Simulation summary

Task: estimate the PET-MAD-S 1.6 (machine-learned potential) result for B2 AuLu (on the lattice of YAu).
Answer: longitudinal speed of sound in a polycrystal 2.825 km/s, transverse speed of sound in a polycrystal 1.428 km/s and elastic Debye temperature 166.9 K

Q: What does MACE-MPA-0 (machine-learned potential) give for Mg7Mn (Fm-3m) (remark: not the ground state)?
A: The longitudinal speed of sound in a polycrystal is 5.653 km/s, the transverse speed of sound in a polycrystal is 3.004 km/s and the elastic Debye temperature is 359.6 K.

Q: What does PET-OMAD-S (machine-learned potential) give for HgAg3 (No. 221)?
A: The longitudinal speed of sound in a polycrystal is 3.559 km/s, the transverse speed of sound in a polycrystal is 1.671 km/s and the elastic Debye temperature is 215.7 K.

As measured, InP (zincblende, F-43m) has a longitudinal speed of sound of 5.13 km/s (300 K), a transverse speed of sound of 3.1 km/s (300 K) and a Debye temperature of 321 K (0 K).
Q: What does PBE give for rock-salt InP?
A: The longitudinal speed of sound in a polycrystal is 4.617 km/s, the transverse speed of sound in a polycrystal is 2.491 km/s and the elastic Debye temperature is 298.9 K.

Q: What does PET-OMat-S (machine-learned potential) give for Na2O (No. 224)?
A: The longitudinal speed of sound in a polycrystal is 5.512 km/s, the transverse speed of sound in a polycrystal is 3.244 km/s and the elastic Debye temperature is 384.7 K.

Q: What does CHGNet 0.3.0 (machine-learned potential) give for antiperovskite PbSr3O (No. 221)?
A: The longitudinal speed of sound in a polycrystal is 3.581 km/s, the transverse speed of sound in a polycrystal is 1.695 km/s and the elastic Debye temperature is 186.1 K.

Task: estimate the PET-OMat-S (machine-learned potential) result for MgInLi2 (No. 225) (at 2 GPa).
Answer: longitudinal speed of sound in a polycrystal 4.593 km/s, transverse speed of sound in a polycrystal 2.812 km/s and elastic Debye temperature 354.3 K

Task: estimate the PET-OMat-S (machine-learned potential) result for PtTe2 (Pa-3).
Answer: longitudinal speed of sound in a polycrystal 3.332 km/s, transverse speed of sound in a polycrystal 1.361 km/s and elastic Debye temperature 157.1 K